First-principles data

BaAu3As (I4mm) by r2SCAN => As 4p PDOS per atom integrated over occupied states 4.0, band center ε_4p − E_F of occupied As states -3.80 eV
HfFe2Si2 (I4/mmm) by r2SCAN => electric field gradient V_zz at Si 0.56 ×10²¹ V/m², EFG asymmetry parameter η at the Si site 0.00
Ba6Pt3Sb (P2_1/m) by r2SCAN => ⟨q_Bader⟩(Ba) 1.15 e, ⟨q_Bader⟩(Pt) -1.70 e, ⟨q_Bader⟩(Sb) -1.80 e
Ba4PtAu2 (C2/m) by r2SCAN => C11 36.6 GPa, C12 15.7 GPa, C13 18.1 GPa, C22 39.2 GPa, C23 20.5 GPa, C33 31.2 GPa
Ag5GaAl2 (Pbam) by r2SCAN => ⟨q_Bader⟩(Ag) -0.39 e, ⟨q_Bader⟩(Ga) -0.03 e, ⟨q_Bader⟩(Al) 0.99 e
Sr5Zn4Ga (P4/mmm) by r2SCAN => incompressibility 29 GPa
Mg2TaRh5B2 (P4/mbm) by r2SCAN => average atomic basin volume of magnesium from Bader analysis 5.4 Å3, average atomic basin volume of tantalum from Bader analysis 13.0 Å3, average atomic basin volume of rhodium from Bader analysis 18.7 Å3, average atomic basin volume of boron from Bader analysis 7.8 Å3
C12H13Fe2NO6S2 (P-1) by r2SCAN+rVV10 => ⟨q_Bader⟩(N) -1.08 e, ⟨q_Bader⟩(H) 0.03 e, ⟨q_Bader⟩(Fe) 0.79 e, ⟨q_Bader⟩(C) 0.57 e, ⟨q_Bader⟩(O) -1.20 e, ⟨q_Bader⟩(S) -0.27 e
CsAgCl4 (C2/c) by r2SCAN+rVV10 => formation energy relative to the convex hull 55 meV per atom, E_coh per atom 2.69 eV/atom, ρ 3.62 g/cc
SrSn2P2 (P-3m1) by r2SCAN+rVV10 => ε″ (interband, 0.5 eV) 0.02, ε″ (interband, 0.75 eV) 0.23, ε″ (interband, 1 eV) 0.55, ε″ (interband, 1.25 eV) 1.1, ε″ (interband, 1.5 eV) 3.7, ε″ (interband, 2 eV) 5.5
Hf3MoC4 (R-3m) by r2SCAN (remark: metallic, and in good metals electrons carry most of the heat) => bulk modulus divided by modulus of rigidity 1.34, longitudinal sound velocity 6.74 km s⁻¹, speed of sound (transverse waves) 4.12 km s⁻¹, v_m 4.55 km s⁻¹, Debye temperature (Θ_D) 594 K, minimum lattice thermal conductivity 1.6 W/mK
Mg4NiBi (C2/c) by HSE06 => theoretical electronic band gap E_g with SOC included 0.00 eV
Lu2RuRh (Fm-3m) by r2SCAN => Rh 4d PDOS per atom integrated over occupied states 8.3, band center ε_4d − E_F of occupied Rh states -2.37 eV
GaAl2 (Fddd) by r2SCAN => electric field gradient V_zz at Ga -0.53 ×10²¹ V/m², EFG asymmetry parameter η at the Ga site 0.04, magnitude of the Ga quadrupole coupling constant 2.21 MHz, highest nuclear quadrupole resonance frequency of gallium 1.10 MHz, electric field gradient V_zz at Al 0.45 ×10²¹ V/m², EFG asymmetry parameter η at the Al site 0.91
Sc2MnGeC (P4/mmm) by r2SCAN => nearest-neighbour bond length d(Mn–C) 1.99 angstrom, nearest-neighbour bond length d(Sc–C) 2.24 angstrom, nearest-neighbour bond length d(Sc–Ge) 3.00 angstrom
W2Ru5GaB2 (P4/mbm) by r2SCAN => ⟨q_Bader⟩(W) 0.94 e, ⟨q_Bader⟩(Ru) -0.41 e, ⟨q_Bader⟩(Ga) 0.47 e, ⟨q_Bader⟩(B) -0.14 e